Compound, Space group, Case, Method, Remark, Highest zone-center phonon [cm-1]
monoclinic Ag2Zn2TeO6, C2/m, at 16 GPa, PBEsol, without LO-TO splitting, 629
rhombohedral Sr2PtPd3, R-3m, under biaxial strain of -0.8% in the (10-10) plane, PET-MAD-S 1.6 (machine-learned potential), without LO-TO splitting, 213
Cr4In, I4/m, -, r²SCAN, without LO-TO splitting, 318
orthorhombic ordered PbS0.25Se0.75, Pmmm, -, PET-MAD-S 1.6 (machine-learned potential), without LO-TO splitting, 174